Q: What does r²SCAN+D3(BJ)-ATM give for Sc₂HfO₅ (space group No. 15) (remark: doubtful)?
A: The effective mass of electrons is 1.78 m₀.

Q: What does r²SCAN give for CsPb₂F₅ (space group No. 139)?
A: The effective mass of electrons is 0.43 m₀.

Q: What does mTASK give for LiTaPtCd (space group F-43m)?
A: The effective mass of electrons is 0.68 m₀.

Q: What does GGA-PBEsol give for NiZrF₆ (space group No. 148) (remark: doubtful)?
A: The effective mass of electrons is 1.66 m₀.

Task: estimate the r²SCAN result for Rb₂NaInI₂Cl₂ (space group No. 10).
Answer: effective mass of electrons 0.67 m₀

Task: estimate the HISS result for Ca₂VO₃ (space group No. 71).
Answer: effective mass of electrons 0.91 m₀

Q: What does r²SCAN+D3(BJ) give for Ba₅Sb₄O₁₅ (space group No. 164)?
A: The effective mass of electrons is 0.23 m₀.

Task: estimate the EV93 result for Na₂LiTaS₄ (space group No. 111) (remark: doubtful).
Answer: effective mass of electrons 1.87 m₀

Task: estimate the WC result for Ti₂SnO₆ (space group No. 162).
Answer: effective mass of electrons 0.74 m₀

Q: What does GGA-PBEsol give for Rb₂InBiBrCl₅ (space group No. 1)?
A: The effective mass of electrons is 0.43 m₀.

Q: What does GGA-PBEsol give for P₂Te₅ (space group No. 43)?
A: The effective mass of electrons is 0.34 m₀.

Task: estimate the HSE result for Fr₂TlInI₆ (space group No. 225).
Answer: effective mass of electrons 0.27 m₀

Task: estimate the rVV10 result for GeSbS₃ (space group No. 148).
Answer: effective mass of electrons 0.16 m₀

Task: estimate the GGA-PBEsol result for Ba2AuInO4 (space group P4/mmm).
Answer: effective mass of electrons 0.28 m₀

Q: What does r²SCAN+D3(BJ) give for In₃P₂Sb (space group No. 119)?
A: The effective mass of electrons is 0.03 m₀.

Task: estimate the MS0 result for GaAlB₃N₅ (space group No. 160).
Answer: effective mass of electrons 0.46 m₀

Task: estimate the rev-vdW-DF2 result for ordered ZnS₀.₈Te₀.₂ (space group No. 119).
Answer: effective mass of electrons 0.13 m₀

Q: What does r²SCAN give for ordered K₁.₅Na₀.₅S₂O₅ (space group No. 6) (remark: doubtful)?
A: The effective mass of electrons is 3.10 m₀.

Task: estimate the MGGAC result for Be₃HgS₃Se (space group No. 156).
Answer: effective mass of electrons 0.47 m₀

Task: estimate the GGA-PBEsol result for Mg2Hg2SSeTe2 (space group Cmm2).
Answer: effective mass of electrons 0.07 m₀

Task: estimate the r²SCAN result for Sr₆Te₂S₃Se (space group No. 5) (remark: doubtful).
Answer: effective mass of electrons 0.40 m₀

Task: estimate the r²SCAN result for Be₄ZnSe₅ (space group No. 119) (remark: doubtful).
Answer: effective mass of electrons 0.40 m₀

Q: What does HSE give for ordered Ga₀.₂₅Al₀.₂₅In₀.₅Sb₀.₂₅As₀.₇₅ (space group No. 25)?
A: The effective mass of electrons is 0.06 m₀.

Task: estimate the LDA result for ordered In₀.₅Al₀.₅Sb₀.₂₅As₀.₇₅ (space group No. 8).
Answer: effective mass of electrons 0.05 m₀